Simulation summary

LaNiCu2 [R-3m], on the lattice of SrNiCu2
functional: DFT (r2SCAN)
theoretical E_gap: 0.00 eV

MgRuGa [#47]
functional: vdW-DF-C09
theoretical E_gap: 0.00 eV

Mo4SnGeC2 [#187], lattice fixed to that of Mo4AlGeC2
functional: DFT-LDA
theoretical E_gap: 0.00 eV

BiAlO2S [#99]
functional: hybrid DFT (HSE06)
theoretical E_gap: 3.04 eV